a-InGaZnO4 cooled at a rate of 3 × 10¹² K/s, O atom (bonded to 1 Ga and 3 Zn; 3.45 Å from the defect) at an O vacancy holding two H (charge +2; as one H on metal and a hydroxyl; the missing O was bonded to 2 In and 1 Zn; nearest metals In at 2.1 Å, Zn at 2.1 Å, In at 2.2 Å, Ga at 2.9 Å and Zn at 3.4 Å) by r2SCAN (remark: such values missed their lab check; a learned potential made the glass) => ¹⁷O quadrupolar coupling constant C_Q 3.65 MHz, EFG asymmetry parameter η 0.17